CH3C(CH)CHC(C)CH2(ads) → CH3C(C)CHC(C)CH2(ads) + H(ads) on the Ru(10-15) surface | rev-vdW-DF2 (remark: this method missed its lab check) | energy barrier for the surface reaction from the adsorbed initial state: 0.59 eV
dissociation of adsorbed CH3CH2CH2 into CH3CH2CH* and H* on Si-terminated NiSi2(111) | harmonic transition-state theory on RPBE//rev-vdW-DF2 | log10 kf(200 °C) in s⁻¹: -7.4 | log10 kf(300 °C) in s⁻¹: -4.0 | log10 kf(400 °C) in s⁻¹: -1.5 | base-10 logarithm of the per-site reverse rate constant in s⁻¹ at 300 °C and unit coverages: 6.2
the aqueous conversion of [VOF3(H2O)]⁻ (square pyramidal, doublet) to [VOF3(H2O)2]⁻ (octahedral, doublet), balanced by liquid water | ωB97M-V/SMD//B3LYP-D4 with 12 explicit outer waters and a learned potential's vibrations (remark: not checked against measurements; unsure by about 10 kJ/mol) | standard free energy change ΔG° at 25 °C: 12.0 kJ mol⁻¹
2H-moly disulfide, P_S–V_S center, 2H polytype, experimental lattice constants, charge state -1 | DFT-r2SCAN | QTAIM charge of a single Mo atom 3.7 Å away from the defect centre: 1.15 e | ⟨q_Bader⟩ over 2 S atoms at 4.1 Å from the defect centre: -0.66 e | ⟨q_Bader⟩ over 2 S atoms at 4.2 Å from the defect centre: -0.64 e | QTAIM charge of a single S atom 4.6 Å away from the defect centre: -0.66 e | QTAIM charge of a single S atom 4.8 Å away from the defect centre: -0.64 e | QTAIM charge of a single S atom 5.3 Å away from the defect centre: -0.65 e
Cu2O(100) slab with 5.6 bridge-bonded OH per nm² (native Cu oxide model), Hf(NO3)4 adsorbed, 1.43 nm² supercell | transition-state theory on r2SCAN+rVV10 (remark: not checked against measurements) | Arrhenius activation energy of molecular desorption at 250 °C: 1.78 eV | log10 of the prefactor of molecular desorption in s⁻¹ at 250 °C: 19.6 | 150 °C rate constant for desorption as the intact molecule, as log10(k/s⁻¹): -1.6 | 250 °C rate constant for desorption as the intact molecule, as log10(k/s⁻¹): 2.5 | 350 °C rate constant for desorption as the intact molecule, as log10(k/s⁻¹): 5.2 | 450 °C rate constant for desorption as the intact molecule, as log10(k/s⁻¹): 7.2
gas-phase reaction BCl2(OMe) → BCl(OMe) + Cl | ωB97M-V//PBE0-D3(BJ) (remark: not checked against measurements) | BDE at 298 K: 511.1 kJ mol⁻¹ | ΔG (298 K, 1 bar): 470 kJ mol⁻¹ | ΔG (500 K, 1 bar): 441 kJ mol⁻¹ | ΔG (700 K, 1 bar): 412 kJ mol⁻¹
Y_Al–O_N pair at the 180° (10-10) domain wall in wurtzite AlN, inversion domain boundary of zigzag IDB* type, charge state +1, defect occupying (0.333, 0.667, 0) and (0.333, 0.667, -0.5) in paraelectric-cell coordinates, wall area per defect 93 Å², wall advancing as a flat plane | LDA on r2SCAN+rVV10 geometries (remark: not checked against measurements; uncorrected for its images' field, which can attract the wall) | domain-wall step barrier through the defect, easier direction: 3.401 eV | energy barrier for the domain wall to step through the defect in the harder direction: 3.582 eV | largest overall uphill energy for the domain wall to get past the defect, easier of the two directions: 3.578 eV | Ea for domain-wall motion past the defect (overall, hard direction): 3.582 eV
Cu(100) slab, initially bare, with O surface coverage of 3.9 atoms per square nanometre, reaction H2O(g) → O(surface) + H2(g), 1.01 nm² surface cell | RPBE//r2SCAN+rVV10 (remark: r2SCAN+rVV10 missed its lab check) | coverage-averaged reaction energy, 0 → this coverage: 0.78 eV
Al(CH3CH(CH2)CH3)(CH3O)/Al3Ta(110) (Al-terminated) | rev-vdW-DF2 | shortest adsorbate-to-substrate Al–Ta bond distance: 2.71 Å | minimum Al(ads)-Al(surf) bond distance: 2.81 Å | shortest adsorbate-to-substrate O–Al bond distance: 1.89 Å | adsorbate Al–C bond length: 1.99 Å | adsorbate C–C bond length: 1.53 Å | adsorbate Al–O bond length: 1.86 Å
an O vacancy near the interface of amorphous Al2O3 on amorphous In3GaZn2O8, 0.4 Å into the amorphous In3GaZn2O8 from interface 1 | DFT-r2SCAN (remark: one site in one model; one charge is only metastable; a lower structure may be missing; the same calculation in HSE06 missed its lab check) | thermodynamic charge-state transition energy (+2/+1) measured from the valence band top of amorphous In3GaZn2O8: 2.89 eV
gas-phase reaction [SiH2]2 → 2 SiH2 | PBE0-D3(BJ) (remark: not checked against measurements) | ΔH_diss(298 K): 282.6 kJ mol⁻¹ | reaction entropy ΔSr (298 K, 1 bar): 145 J/(mol K)
bare Mo(110) slab, reaction [C5H7O2]* + Mo(C6H6)2 → [C5H7O2]Mo(C6H6)* + C6H6 at a full inhibitor layer of acetylacetone (enol) (bound by Hacac → C5H7O2* + ½ H2; 3.3 per nm²), 1.54 nm² supercell | optB88-vdW//r2SCAN+rVV10 (remark: not checked against measurements; a structure isn't fully relaxed; the separated products may be too high) | ΔE, separated reactants → separated products: 1.73 eV
CO adsorbed on Si(100)-(2×1), with one OH and one H on each dimer, and every OH on the same side of the row, coverage 0.85 per nm², intact | HSE06-D3//r2SCAN+rVV10 (remark: not checked against measurements; at best metastable, as a reacted form is lower in r2SCAN+rVV10) | ΔE_ads (negative means binding): -0.24 eV
amorphous SiO2 after drying, with exposed, strained Si and a free OH coverage of 1.4 per nm², reaction GeCl4 → GeCl3* + Cl*, 1.45 nm² slab cell, gas phase at 10 Pa | transition-state theory on rev-vdW-DF2//r2SCAN+rVV10 (remark: this method missed its lab check on sticking probabilities; one patch of a glass that a learned potential made; the product can fall back, so it assumes a further step that takes 1 s; the slab has a lower form; with estimated vibrations) | log10(net TOF / s⁻¹) at 150 °C, without competing reactions: -4.0 | log10(net TOF / s⁻¹) at 250 °C, without competing reactions: -5.7 | log10(net TOF / s⁻¹) at 350 °C, without competing reactions: -6.8 | log10(net TOF / s⁻¹) at 450 °C, without competing reactions: -7.6
amorphous In-Ga-Zn-O (In:Ga:Zn = 5:1:3), O atom (bonded to 3 In; 2.62 Å from the defect) at an O vacancy holding one H (charge +1; as H on metal; the missing O was bonded to 3 In and 1 Zn; nearest metals Zn at 1.6 Å, In at 2.1 Å, In at 2.6 Å, Zn at 3.0 Å and In at 3.0 Å) | HSE06 on r2SCAN geometries (remark: such values missed their lab check; a learned potential made the glass) | nuclear quadrupole coupling constant C_Q of ¹⁷O: 4.52 MHz
adsorbed cyclo[CH2CH2CH2CHCH2CH2CHCH] on the Al-terminated θ-CuAl2(001) surface | r2SCAN+rVV10//rev-vdW-DF2 (remark: the same calculation in rev-vdW-DF2 missed its lab check) | formation energy referenced to gas-phase CH4 and H2: 7.15 eV
bare TiN(100), methanethiol adsorbed, 1.16 nm² cell | r2SCAN+rVV10 | adsorption-induced change in cell dipole moment, positive with the positive end outward: 0.22 e Å | work-function shift on adsorption: -0.36 eV | zero-point energy (ZPE) contribution to the adsorption energy: 0.04 eV | harmonic ΔS of adsorption at 250 °C and 1 bar: -149 J/(mol K)
HCl* + O* → Cl* + OH* on Ni2Si(100) (δ phase, Ni termination, cell axes b < a < c) | rev-vdW-DF2 | breaking Cl-H bond distance at the TS: 1.30 Å | H–O distance in the transition state, forming bond: 2.65 Å | ν_imag of the transition state (magnitude, slab frozen): 53 cm-1 | net adsorbate charge at the transition state from Bader analysis: -1.32 e | zero-point vibrational energy correction to the forward reaction barrier: -0.01 eV
gaseous ZnMe(dmae), name: (2-dimethylaminoethoxo)(methyl)zinc | PBE0-D3(BJ)//ωB97X-D3(BJ) (remark: not checked against measurements) | IP_vert: 8.45 eV | adiabatic ionisation energy to the rearranged cation: 7.46 eV
antipolar Pbca HfO2 (100) slab in vacuum (7 cation layers), Miller indices referred to a 10.0 × 5.2 × 5.0 Å cell, clean surface | one-shot HSE06 on r2SCAN+rVV10 orbitals and geometries (remark: this method missed its lab check; the k-mesh can miss a band edge) | ionization energy from the bulk VBM at the surface with the higher vacuum level: 8.71 eV | bulk-based ionization potential (IP) of the surface with lower E_vac: 8.49 eV
low-density amorphous structure of InGaZnO4 at 4.75 grams per cubic centimetre, Zn atom (bonded to 4 O; 3.89 Å from the defect) at interstitial H (charge +1; as a hydroxyl; nearest metals Zn at 2.4 Å, Ga at 2.5 Å, Ga at 2.6 Å, In at 2.8 Å and In at 3.0 Å) | DFT-r2SCAN (remark: not checked against measurements; a learned potential made the glass; includes a lasting rearrangement of the glass; without the cell's charged background, about 0.2 eV higher per unit of positive charge; with the core hole its sign may differ) | initial-state zinc 1s core-electron binding energy minus its mean value in the film without defects: 0.38 eV | initial-state ΔBE(Zn 1s) vs. the same atom without the defect: 0.26 eV
gaseous CrO2I2, name: diiododioxochromium | ωB97X-D3(BJ) | zero-point energy: 0.250 eV | lowest normal-mode frequency (harmonic): 69 cm-1 | highest harmonic frequency: 1160 cm-1
L12 Al3Lu in Pm-3m, r2SCAN structure | DFT-r2SCAN | resistivity–mean free path product, constant-λ approximation: 13.3 ×10⁻¹⁶ Ω m²
amorphous In-Ga-Zn-O (In:Ga:Zn = 1:1:2), Zn atom (neighbours O at 2.02, 2.04, 2.04 and 2.13 Å; H at 1.67 Å; nearest metal Zn at 2.82 Å; 1.66 Å from the defect) at interstitial H (charge -1; as H on metal; nearest metals Zn at 1.7 Å, In at 1.9 Å, Zn at 2.3 Å, Zn at 2.9 Å and Ga at 3.1 Å) | HSE06 on r2SCAN geometries (remark: such values missed their lab check; a learned potential made the glass; usually not the lowest form at this charge; includes a lasting rearrangement of the glass) | ⁶⁷Zn quadrupole coupling C_Q (eQV_zz/h): 27.8 MHz | EFG asymmetry parameter η: 0.15
electron-induced dipolar dissociation of gaseous TaCl3Br into Cl⁻ and TaCl2Br⁺ | CCSD(T)//ωB97X-D3(BJ) (remark: not checked against measurements) | thermodynamic energy threshold E_thr at 0 K: 8.26 eV
amorphous Al2O3 bearing 7.2 OH groups per square nanometer, Mo atom (bonded to 6 F, and to O of the surface) of intact adsorbed MoF6, adsorbed at a surface density of 0.90 × 10¹⁴ per cm² | r2SCAN ΔSCF on r2SCAN+rVV10 geometries (remark: its lab check passed, but had no case like this; one small patch, and a learned potential made the glass; the surface is metastable, as it has a lower form; includes a rearrangement of the slab; its calibration, in a metal, may not carry over; at best metastable, as a reacted form is lower; a bond of the surface opens; less sure, as electrons probably drifted into a level that the hole pulls down; functionals disagree widely; less sure for a transition metal in a compound) | BE(Mo 3d5/2) relative to E_vac of the surface prior to adsorption (single-line experimental calibration): 239.86 eV
gas-phase conversion of AlH(CH3)2 to Al(HCOO)(CH3)2 via protonolysis by HCOOH with release of H2 | transition-state theory with Eckart tunneling on ωB97M-V//ωB97X-D3(BJ) (remark: this method missed its lab check on rates; in ωB97M-V at 300 °C it's limited by collisions, so only an upper bound; part of the path wasn't followed, so the barrier may be higher; overstated, as the saddle lies below the reactants) | decadic logarithm of the fraction of reactive collisions in the infinite-pressure limit at 100 °C: 0.0 | decadic logarithm of the fraction of reactive collisions in the infinite-pressure limit at 200 °C: 0.0 | decadic logarithm of the fraction of reactive collisions in the infinite-pressure limit at 300 °C: 0.0 | decadic logarithm of the fraction of reactive collisions in the infinite-pressure limit at 400 °C: 0.0
graphite(0001) surface, one impact of a neutral 36 eV Ar atom, incident along the normal, aimed at a point 0.1 Å from the highest C atom, on a line that passes 0.10 Å from C at the top and 1.36 Å from C at the top, slab at 0 K, depths below the host's highest atom, negative above it | r2SCAN molecular dynamics (remark: one trajectory, not a mean) | projectile's kinetic energy 64.4 fs into the simulation: 2.72 eV | projectile's kinetic energy 77.8 fs into the simulation: 7.14 eV | projectile's kinetic energy 88.6 fs into the simulation: 7.76 eV | projectile's kinetic energy 99.2 fs into the simulation: 7.79 eV
solid TiO2 in P42/mnm, etch reaction TiO2(s) + 4 Hhfac(g) → Ti(hfac)4(g) + 2 H2O(g) | RPBE//r2SCAN+rVV10 (remark: only r2SCAN+rVV10 has a lab check's verdict) | overall ΔE per removed atom: 0.75 eV
(111) surface of aluminum carrying 0.9 Br per nm² on the terrace, etch step *AlBr2 + *Br → AlBr3(g) (the Al is an adatom, and takes Br from the terrace), 1.10 nm² surface cell | RPBE//r2SCAN+rVV10 (remark: not checked against measurements) | activation energy from the initial state: 0.06 eV | energy barrier of the back reaction from the adsorbed products: 0.26 eV | effective barrier including desorption, defined as the largest rise from any state to a later state: 0.51 eV
the gas-phase reaction TiCpCl3 → TiCpCl2 + Cl | r2SCAN-D4//PBE0-D3(BJ) (remark: not checked against measurements) | ΔrH(298 K): 375.9 kJ mol⁻¹
reaction Rh(acac)3(g) + 9 Zn(C2H5)2(g) → Rh(s) + 9 Zn(g) + 45/2 C2H4(g) + 6 CO(g) + 21/2 H2(g), acac: acetylacetonate | rev-vdW-DF2 (remark: this method missed its lab check, putting depositions too far uphill) | ZPE-uncorrected reaction energy (electronic energies only): 28.98 eV | ΔG at 200 °C with each gas at 1 bar: 1.02 eV | ΔG at 300 °C with each gas at 1 bar: -4.04 eV | ΔG at 400 °C with each gas at 1 bar: -9.07 eV